Calculated properties

| formula | symmetry | system | theory | remark | result |
|---|---|---|---|---|---|
| GeSi5Sn4 | R3m | at 4 GPa | r2SCAN | doubtful: the gap is so narrow that the bands may be crossed or inverted | calculated energy gap 0.03 eV |
| Br2ClTl | P1 | - | rVV10 | - | incompressibility 15 GPa |